Q: What does optB88-vdW give for BaMg2P2 [No. 164] (remark: doubtful: the cell isn't fully relaxed)?
A: The volume is 25 Å³ per atom.

Q: What does PET-OMat-S (machine-learned potential) give for KLaSn2O6 [No. 123] (-1% isotropic strain within the (110) plane)?
A: The volume is 14 Å³ per atom.

Q: What does r2SCAN meta-GGA give for Cu3V2Sb4 [No. 194] (under uniaxial strain of -0.75% in the [1-100] direction)?
A: The volume is 18 Å³ per atom.

Task: estimate the PET-MAD-S 1.6 (machine-learned potential) result for AuCuSn2 [No. 164] (under uniaxial strain of -4.5% in the [1-100] direction).
Answer: volume 20 Å³ per atom